When an O atom (bonded to 2 In, 1 Ga and 1 Zn at 1.92 to 2.28 Å) in amorphous phase of InGaZnO<sub>4</sub> (270 K/ps quench) (quenched structure 8, no defects) is calculated with r2SCAN with semicore states (remark: such values missed their lab check; a learned potential made the glass), the nuclear quadrupole coupling constant C_Q of ¹⁷O is 3.05 MHz.